Within MS1, a substitutional Te impurity at the Se site (site 1 of 2) in CuBSe2 [Pna21] (site fraction 1/16) (remark: doubtful: it includes the strain energy of another functional's geometry) is found to have a ΔE_sub of 0.7 eV.
Within DFT-HSE06, a substitutional B impurity at the Sn site (site 2 of 3) in Sn3Ge4Si3 [Imm2] (site fraction 1/9) is found to have a ΔE_sub of 0.9 eV.
Within DFT-r2SCAN, a substitutional Ni impurity at the Cu site (site 1 of 2) in LaCu6In6 [C2/m] (site fraction 1/12) is found to have a ΔE_sub of -0.1 eV.
A substitutional Si impurity at the Ga site in Rh7Ga [Fm-3m] (site fraction 1/4) was studied in DFT-PBEsol, where its ΔE_sub equals -0.4 eV.
A substitutional As impurity at the Si site in ThSi2-type YSi2 [I41/amd] (site fraction 1/20) was studied in DFT (LDA) (remark: doubtful: it includes the strain energy of another functional's geometry), where its ΔE_sub equals 0.2 eV.
Within DFT-r2SCAN, a substitutional Cd impurity at the Al site in a sheet of MgAl2Se4 (site fraction 1/8) is found to have a ΔE_sub of 1.6 eV.
P substituting for Te in Sc5Si2Te [Fmmm] (1 in 4) was studied in r²SCAN+SOC (remark: doubtful: it includes the strain energy of another functional's geometry), where its ΔE_sub equals -0.3 eV.
Within DFT-PBEsol, a substitutional Cu impurity at the Pt site in Y2PtSi3 [P6/mmm] (site fraction 1/4) is found to have a ΔE_sub of 1.7 eV.
Se substituting for N in Hf6N2O [P-31m] (1 in 6) was studied in DFT-PBEsol, where its ΔE_sub equals 3.3 eV.
Within PET-MAD-S 1.6 (machine-learned potential), a substitutional Au impurity at the Cu site in SrCuGe [P213] (site fraction 1/8) is found to have a ΔE_sub of -0.7 eV.
A substitutional Al impurity at the Ga site in TaPd9Ga2 [P4/mmm] (site fraction 1/8) was studied in DFT-r2SCAN, where its ΔE_sub equals -0.6 eV.
Within PET-OMat-S (machine-learned potential), a substitutional C impurity at the N site (next to 6 Nb) in TiNb2N3 [P-6m2] (site fraction 1/12) is found to have a ΔE_sub of 1.7 eV.
Within DFT-HSE06, a substitutional Mg impurity at the Ag site in AgHg2BSe4 [I-4] (site fraction 1/4) (remark: doubtful: it includes the strain energy of another functional's geometry) is found to have a ΔE_sub of -1.3 eV.
A substitutional Mg impurity at the Ba site (next to 8 Ba, 4 Ca and 2 Sr) in Ba2SrCa [P4mm] (site fraction 1/16) was studied in DFT-r2SCAN, where its ΔE_sub equals 0.4 eV.
Within rVV10, a substitutional Sb impurity at the Te site in TeI4 [P-1] (site fraction 1/6) is found to have a ΔE_sub of -0.3 eV.
A substitutional Ag impurity at the Hg site in Mg2HgSe3 [Cc] (site fraction 1/6) was studied in optB86b-vdW (remark: doubtful: it includes the strain energy of another functional's geometry), where its ΔE_sub equals 1.1 eV.
Sb substituting for As in CuCo2As2O8 [P-1] (1 in 8) was studied in DFT-r2SCAN (remark: doubtful), where its ΔE_sub equals 0.8 eV.
Within DFT-r2SCAN, Bi substituting for Hf in β-HfMo2O8 [C2/c] (1 in 4) (remark: doubtful) is found to have a ΔE_sub of 8.9 eV.
A substitutional Mn impurity at the Fe site (next to 8 Co and 4 Ni) in Fe2Co3Ni3 [P-4m2] (site fraction 1/8) was studied in PET-OMat-S (machine-learned potential), where its ΔE_sub equals 0.1 eV.
Se substituting for As in In4P2AsSb [I-4] (1 in 5) was studied in MS1 (remark: doubtful: it includes the strain energy of another functional's geometry), where its ΔE_sub equals -0.1 eV.
Within vdW-DF-cx, a substitutional S impurity at the Cl site (2-fold site) in ICl [Cm] (site fraction 1/16) (remark: doubtful: it includes the strain energy of another functional's geometry) is found to have a ΔE_sub of 1.3 eV.
Within DFT-PBEsol, N substituting for O (site 2 of 2) in LaScBi2O6 [R3] (1 in 24) is found to have a ΔE_sub of 4.8 eV.
A substitutional Ag impurity at the Ir site in Mg2Ir2Si [C2/m] (site fraction 1/12) was studied in DFT-r2SCAN, where its ΔE_sub equals 2.1 eV.
A substitutional Cl impurity at the Se site in Sc4As3Se [Pm-3m] (site fraction 1/4) was studied in DFT-PBEsol, where its ΔE_sub equals 0.6 eV.